According to PBE, ordered W0.5Mo0.5 [Cmmm, orthorhombic] (+0.5% [001] uniaxial strain) (remark: without LO-TO splitting) has a maximum zone-center phonon frequency (no LO-TO splitting) of 240 cm-1.

At the PET-OMat-S (machine-learned potential) level, Co2P [Fm-3m, cubic] ((001) biaxial strain, ε = +1.5%) (remark: without LO-TO splitting) shows a maximum zone-center phonon frequency (no LO-TO splitting) of 383 cm-1.

According to MACE-MPA-0 (machine-learned potential), SnSiC2 [P3m1] (remark: without LO-TO splitting) has a maximum zone-center phonon frequency (no LO-TO splitting) of 705 cm-1.

At the PET-OMAD-S (machine-learned potential) level, YNaAsBr [R3m, rhombohedral] (under an applied pressure of 8 GPa) (remark: without LO-TO splitting) shows a maximum zone-center phonon frequency (no LO-TO splitting) of 238 cm-1.

According to PBE+D3(BJ), ZrPCl [P3m1] (+0.8% biaxial strain in the (0001) plane) (remark: without LO-TO splitting) has a maximum zone-center phonon frequency (no LO-TO splitting) of 351 cm-1.

At the PET-OMat-S (machine-learned potential) level, SnSi5 [P31m, trigonal] (remark: without LO-TO splitting) shows a maximum zone-center phonon frequency (no LO-TO splitting) of 490 cm-1.

According to CHGNet 0.3.0 (machine-learned potential), ZnSrBaO3 [Imm2, orthorhombic] (remark: without LO-TO splitting) has a maximum zone-center phonon frequency (no LO-TO splitting) of 426 cm-1.

According to PET-OMat-S (machine-learned potential), CdNi4Ce [F-43m, cubic] (remark: without LO-TO splitting) has a maximum zone-center phonon frequency (no LO-TO splitting) of 287 cm-1.

According to SevenNet-l3i5 (machine-learned potential), Hg2PBr [R3m, rhombohedral] (remark: without LO-TO splitting) has a maximum zone-center phonon frequency (no LO-TO splitting) of 278 cm-1.

At the PET-MAD-S 1.6 (machine-learned potential) level, HfPdGe [P4/nmm] (remark: without LO-TO splitting) shows a maximum zone-center phonon frequency (no LO-TO splitting) of 227 cm-1.

At the optB86b-vdW level, half-Heusler NiHfSi (remark: without LO-TO splitting) shows a maximum zone-center phonon frequency (no LO-TO splitting) of 305 cm-1.

According to MACE-MPA-0 (machine-learned potential), PbGeO4 [Cmmm, orthorhombic] (remark: without LO-TO splitting) has a maximum zone-center phonon frequency (no LO-TO splitting) of 650 cm-1.

At the PBEsol level, PtK2H4 [I4/mmm, tetragonal] (remark: without LO-TO splitting) shows a maximum zone-center phonon frequency (no LO-TO splitting) of 2060 cm-1.

According to PET-OMAD-S (machine-learned potential), Ta2NbMoP4 [Pmm2] (remark: without LO-TO splitting) has a maximum zone-center phonon frequency (no LO-TO splitting) of 409 cm-1.

At the revPBE level, a 2D sheet of WS2 (ε_biax = +3% in plane) (remark: without LO-TO splitting) shows a maximum zone-center phonon frequency (no LO-TO splitting) of 407 cm-1.

At the PBEsol level, cuprite Cu2O (+2% [111] uniaxial strain) (remark: without LO-TO splitting) shows a maximum zone-center phonon frequency (no LO-TO splitting) of 659 cm-1. Experiment gives unstrained Cu2O (Pn-3m) a highest zone-centre phonon of 79 meV (Γ4- (Γ15-) mode).